Simulation summary

Crystal & Space group & Case & Method & Result \\
\hline
hexagonal YNi4B & P6/mmm & spin-orbit: if heavy & phonons alone in r2SCAN, at 300 K & phonon-limited resistivity at 300 K in r2SCAN, with any correction for spin-orbit coupling 18.23 μΩ cm; mean free path of electrons at 300 K in r2SCAN, with any correction for spin-orbit coupling 9.5 nm \\
KNaSb2Se4 & P-1 & - & r2SCAN+rVV10 & density 4.51 g/cm³; energy above competing phases 19 meV/atom; cohesive energy 3.07 eV/atom \\